First-principles data

When trigonal WTiAl₁₀ [P312] (-3% uniaxial strain along [0001]) is calculated with PBEsol, the strain energy is 9.129 meV per atom and the axial stress under uniaxial loading (tensile positive) is -5.798 GPa.
When hexagonal-diamond germanium [P6₃/mmc] (+2% uniaxial strain along [11-20]) is calculated with RPBE, the strain energy is 3.043 meV per atom and the axial stress under uniaxial loading (tensile positive) is 2.011 GPa.
We ran MACE-MPA-0 (machine-learned potential) on tetragonal Ba₂TiTaO₆ [P4/mmm] (-2.4% biaxial strain in the (100) plane) and found that its strain energy is 14.82 meV per atom and its mean biaxial stress (tension positive) is -7.599 GPa.
When trigonal BaSr₂MgGe₂O₈ [P3̄m1] (-4.5% biaxial strain in the (0001) plane, other dimensions held) is calculated with rigid-ion Morse (force field), the strain energy is 41.28 meV per atom and the mean biaxial stress (tension positive) is -11.46 GPa.
When hexagonal AuCu₃Sn₄ [P6̄m2] (+5.4% shear strain between [1-100] and [0001]) is calculated with PET-OMAD-S (machine-learned potential), the strain energy is 7.482 meV per atom and the shear component of the stress tensor is 2.273 GPa.
When wurtzite CdTe [P63mc] (+1.5% shear strain between [0001] and [1-100]) is calculated with Stillinger-Weber (force field), the strain energy is 0.342 meV per atom and the shear component of the stress tensor is 0.212 GPa.
We ran MACE-MPA-0 (machine-learned potential) on rhombohedral bismuth ferrite (-2.25% biaxial strain in the (0001) plane) and found that its strain energy is 12.25 meV per atom and its mean biaxial stress (tension positive) is -6.647 GPa.
We ran PW91 on NbAs [I41md] (+2% biaxial strain in the (110) plane) and found that its strain energy is 14.95 meV per atom and its mean biaxial stress (tension positive) is 6.691 GPa.
When anti-CdI2-type Ti2O [P-3m1] (+1.5% biaxial strain in the (0001) plane, other dimensions held) is calculated with PET-MAD-S 1.6 (machine-learned potential), the strain energy is 6.770 meV per atom and the mean biaxial stress (tension positive) is 5.726 GPa.
When orthorhombic ordered AlP₀.₂₅As₀.₇₅ [Amm2] (+5.4% shear strain between [001] and [010]) is calculated with MACE-MPA-0 (machine-learned potential), the strain energy is 10.38 meV per atom and the shear component of the stress tensor is 2.706 GPa.
When Ge3Si [P3m1] (+2.4% biaxial strain in the (0001) plane) is calculated with GFN1-xTB (tight binding), the strain energy is 12.49 meV per atom and the mean biaxial stress (tension positive) is 3.338 GPa.
We ran PET-MAD-S 1.6 (machine-learned potential) on trigonal TiWN [P31m] (-1.2% biaxial strain in the (0001) plane) and found that its strain energy is 3.866 meV per atom and its mean biaxial stress (tension positive) is -4.238 GPa.
We ran PBE on rhombohedral Li₂TaNbO₆ [R3̄] (+1% biaxial strain in the (0001) plane) (remark: doubtful: it includes the strain energy of another functional's geometry) and found that its strain energy is -2.497 meV per atom.
When NiAl [R-3m] (+0.8% uniaxial strain along [1-100]) is calculated with MEAM (force field), the strain energy is 0.228 meV per atom and the axial stress under uniaxial loading (tensile positive) is 0.688 GPa.
We ran CHGNet 0.3.0 (machine-learned potential) on Ta4MoWCo2 [P4/mmm] (+1.5% biaxial strain in the (110) plane) and found that its strain energy is 2.649 meV per atom and its mean biaxial stress (tension positive) is 1.780 GPa.
We ran CHGNet 0.3.0+D3(BJ) (machine-learned potential) on Ba2Si [Fm-3m] (-1.5% biaxial strain in the (001) plane) and found that its strain energy is 2.480 meV per atom and its mean biaxial stress (tension positive) is -0.703 GPa.